Calculated properties

Compound, Space group, Case, Functional, Remark, Result
IrCaO3, "P6_322, hexagonal", -, AM05, -, density of states within about 0.4 eV of the Fermi energy 0.466 states/eV per atom
Pt3FeY2Si4, "C222, orthorhombic", "In_Si (site 1 of 3), site fraction 1/12", HSE, "doubtful: the average over energy may be far from the value at the Fermi level itself, and can even change the other way", density of states within about 0.4 eV of the Fermi energy 0.293 states/eV per atom
Pt2CaO4, "P4_2/mmc, tetragonal", "Pb_Pt, site fraction 1/8", MS-B86bl, -, density of states within about 0.4 eV of the Fermi energy 0.640 states/eV per atom
V2W2S5Te3, "P3m1, trigonal", "v_Te^{0} (site 2 of 3), 36-atom supercell", BEEF-vdW, -, density of states within about 0.4 eV of the Fermi energy 0.380 states/eV per atom; spin polarisation of the electronic states near the Fermi level -20.40 %; net spin magnetisation per cell 5.293 μB; largest local magnetic moment (spin contribution) 0.974 μB
AlWNbTi, "F-43m, cubic", "W_Nb^{0}, 32-atom supercell", GGA-PBEsol, -, density of states within about 0.4 eV of the Fermi energy 0.762 states/eV per atom
Mo9W, "P4/mmm, tetragonal", "Ta_W, site fraction 1/4", r²SCAN, -, density of states within about 0.4 eV of the Fermi energy 0.572 states/eV per atom
NiRhScY, "F-43m, cubic", "Nb_Sc, site fraction 1/8", mBEEF, -, density of states within about 0.4 eV of the Fermi energy 0.641 states/eV per atom
Y6Se2S3, C2/m, -, r²SCAN, -, density of states within about 0.4 eV of the Fermi energy 0.573 states/eV per atom
BiNi2SbAs2, "P2_1, monoclinic", -, MS-PBEl, -, density of states within about 0.4 eV of the Fermi energy 0.397 states/eV per atom
NbSe2, "P6_3/mmc, hexagonal", "Si_Se (site 2 of 2), site fraction 1/32", LDA, -, density of states within about 0.4 eV of the Fermi energy 0.583 states/eV per atom
NiPtCo2Fe6, "P4mm, tetragonal", "Al_Fe (next to 8 Fe), 16.7% Al doping", optB86b-vdW, -, density of states within about 0.4 eV of the Fermi energy 0.887 states/eV per atom; spin polarisation of the electronic states near the Fermi level -49.67 %; net spin magnetisation per cell 16.52 μB; largest local magnetic moment (spin contribution) 2.793 μB
V5Ta5Ge6, "Amm2, orthorhombic", -, HSE12s, -, density of states within about 0.4 eV of the Fermi energy 0.411 states/eV per atom